Simulation summary

- digallium pentatelluride (C2/m), sheet, 2L: HISS ionization potential 5.33 eV
- AlBN$_{2}$(010) slab (Pc), 11.3 Å thick film: r2SCAN ionization potential 5.12 eV
- ordered InTe$_{0.25}$Se$_{0.5}$S$_{0.25}$, sheet: PBEsol (remark: doubtful) ionization potential 5.69 eV
- AgCs$_{2}$I$_{6}$La(10-10) slab (P-3m1), 7.2 Å thick film: SCAN+rVV10 ionization potential 5.27 eV
- In2GaAlS6 (C2/c), (010) surface, 7.8 Å film: HSE03 ionization potential 6.50 eV
- CsTeTl(11-20) slab (P3m1), 12.4 Å thick film: HSE06 ionization potential 3.93 eV
- hafnium oxide(100) slab (C2/m), 10.3 Å thick film: PBEsol ionization potential 7.13 eV
- strontium orthosilicate(110) slab (P2$_{1}$/m), 7.7 Å thick film: r2SCAN ionization potential 3.91 eV
- FrInO$_{2}$(110) slab (I-42d), 15.7 Å thick film: HISS ionization potential 5.82 eV
- As$_{2}$Ca$_{2}$Ra(11-20) slab (P-3m1), 4.9 Å thick film: HISS ionization potential 3.87 eV
- Pd2S3 (Pmmn), sheet, 1 layer: rVV10 ionization potential 5.14 eV
- AgO$_{8}$P$_{3}$(110) slab (C2/m), 12.3 Å thick film: r2SCAN ionization potential 6.63 eV
- O$_{3}$Sr(100) slab (Aea2), 8.8 Å thick film: HSE06 ionization potential 5.12 eV
- potassium chromite(11-20) slab (P6$_{3}$/mmc), 4.6 Å thick film: HSE06 (remark: not the ground state) ionization potential 3.04 eV
- α-lead chloride(001) slab, 19.9 Å thick film: PBEsol ionization potential 7.00 eV
- WMoSe2Te2 (Cm), sheet, 3 layers: HSE06+D3 (remark: doubtful) ionization potential 5.16 eV